DFT results

We ran r²SCAN on aluminium orthoborate (AlBO3) (C2/m) and found that its volumetric mass density is 3.70 g/cm3, its energy relative to competing phases is 136 meV/atom and its energy of cohesion is 6.48 eV per atom.

When C26H22O2N6S16 (P-1) (gap: HSE06, wavelength: 589, thickness: 500) is calculated with r2SCAN with independent particles and HSE06's gap, at long wavelengths, the index of refraction n(λ → ∞) at the independent-particle level is 1.95 and the IPA birefringence Δn(0) in the static limit is 0.508.